SrAc₂S₂F₄ in No. 139 was studied in r2SCAN+rVV10, where its formation energy equals -3.80 eV atom⁻¹.

Within DFT (r2SCAN), Ga₇Zr₃N₁₀ in No. 160 is found to have a magnetic moment of 0.00 μB/atom.

ordered In₀.₂₅Ga₀.₂₅Al₀.₅N in No. 6 was studied in hybrid DFT (HSE06), where its computed band gap equals 3.15 eV.

Within DFT (r2SCAN), NaPH₂S₄ in No. 4 is found to have a calculated density of 1.85 g/cc, a formation energy with respect to competing phases of 19 meV per atom and an atomization energy per atom of 3.10 eV atom⁻¹.